A surface Hf atom (bonded to 6 O, and to O of the adsorbate; 1.8 Å below the adsorbate-free surface's top heavy atom) beside intact adsorbed iPrOH on hydroxylated monoclinic HfO2(-111), with 2.3 terminal OH and 2.3 bridging OH per nm² (coverage 0.76 per nm²) was studied in HSE06 ΔSCF on r2SCAN+rVV10 geometries (remark: its lab check passed, but had no case like this; less sure for a transition metal in a compound), where its Hf 4f7/2 binding energy shift relative to the substrate peak equals 0.18 eV.